1. initially bare Mo(110), then modified (added H: 10.7 per nm²), recoil ejection of MoH from the surface, kick along the outward normal to the group MoH as a whole with ligands that it shared with its neighbours, which has 10 Mo-Mo, 2 Mo-H and 2 H-Mo bonds to the surface and whose Mo lies 1.06 Å below the highest atom, 0.84 nm² cell at 0 K: RPBE on r2SCAN geometries (remark: the same calculation in r2SCAN missed its lab check on differences between elements' cohesive energies) frozen-atom removal energy (to take neutral MoH far away with every atom frozen) 7.96 eV
2. rearranged form of amorphous Al2O3 with F, recoil ejection of AlF2 from the surface, kick along the outward normal to the group AlF2 as a whole with ligands that it shared with its neighbours, which has 4 Al-O and 2 F-Al bonds to the surface and whose Al lies 2.99 Å below the highest atom, 1.11 nm² cell at 0 K: RPBE on r2SCAN geometries (remark: not checked against measurements; a learned potential made the glass) frozen-atom removal energy (to take neutral AlF2 far away with every atom frozen) 10.66 eV
3. α-cristobalite SiO$_2$(101) at a coverage of 4.9 F/nm², recoil ejection of F from the surface, kick 50° from the outward normal at a random open azimuth to the outermost F, which has 1 F-Si bond to the surface, 1.63 nm² cell at 0 K: RPBE on r2SCAN geometries (remark: not checked against measurements) frozen-atom removal energy (to take neutral F far away with every atom frozen) 6.74 eV
4. H-passivated Si(110) (one H per top-layer Si) after substitution of F for H at 9.6 nm⁻², recoil ejection of SiF from the surface, whole SiF group kicked along the outward surface normal, 3 Si–Si bonds to the surface, group's Si atom 1.34 Å below the topmost atom, 1.25 nm² cell, 0 K: RPBE on r2SCAN geometries (remark: the same calculation in r2SCAN missed its lab check on differences between elements' cohesive energies) frozen-atom removal energy (to take neutral SiF far away with every atom frozen) 5.46 eV
5. Si$_{0.5}$Ge$_{0.5}$(100) (2×1), H-capped on every dimer atom, with 6.5 nm⁻² of extra O added, recoil ejection of SiO from the surface, outward-normal kick to the whole SiO group incl. shared ligands, 1 Si-Ge, 2 Si-O and 1 O-Si bonds to the surface, Si 2.45 Å below the highest atom, 1.22 nm² cell, 0 K: HSE06 on r2SCAN geometries (remark: not checked against measurements) frozen-atom removal energy (to take neutral SiO far away with every atom frozen) 12.85 eV
6. initially bare cubic TaN(100), then modified (N replaced by 3 F: 5.2 per nm²), recoil ejection of F from the surface, kick along the outward normal to the F atom, which has 2 F-Ta bonds to the surface and is outermost, 0.77 nm² cell at 0 K: r2SCAN+rVV10 on r2SCAN geometries (remark: not checked against measurements) frozen-atom removal energy (to take neutral F far away with every atom frozen) 6.14 eV
7. self-standing graphene sheet, recoil ejection of C from the surface, outermost C pushed directly away from the surface along its normal, 3 C-C bonds holding it, 3.91 nm² cell at 0 K: r2SCAN (remark: this method missed its lab check on differences between elements' cohesive energies) frozen-atom removal energy (to take neutral C far away with every atom frozen) 15.37 eV
8. AlN(0001), with three F for every four top Al atoms, recoil ejection of F from the surface, kick along the outward normal to the F atom, which has 2 F-Al bonds to the surface and lies 0.49 Å below the highest atom, 1.00 nm² cell at 0 K: r2SCAN (remark: not checked against measurements) frozen-atom removal energy (to take neutral F far away with every atom frozen) 7.14 eV